[HSE06 hybrid DFT] ordered MgTe0.25Se0.75 (Pm-3m): onset of strong absorption (10 per μm) = 4.049 eV, reflectance at 589 nm = 20.25 %, refractive index at 589 nm = 2.636, extinction coefficient at 589 nm = 0.004, refractive index at 193 nm = 2.242, extinction coefficient at 193 nm = 2.337
[r2SCAN meta-GGA] Ba4Sr4Cu3AgSb4 (P-43m): onset of strong absorption (10 per μm) = 0.775 eV, reflectance at 589 nm = 37.90 %, refractive index at 589 nm = 3.135, extinction coefficient at 589 nm = 1.760, refractive index at 193 nm = 0.839, extinction coefficient at 193 nm = 1.530